Simulation summary

## Si-I, single vacancy next to a substitutional Zn dopant (Vac_Si–Zn_Si), charge -2, spin 1, about C3v symmetry, nucleus: Si with 4 Si at 2.36 to 2.37 Å, 3.99 Å from the atom with the most spin, mean of 3 alike
r2SCAN on HSE06 geometries results
remark: the isotropic part lacks core polarization
isotropic ²⁹Si hyperfine coupling a: -11.6 MHz
axial ²⁹Si hyperfine coupling b (A∥ = a + 2b): -1.53 MHz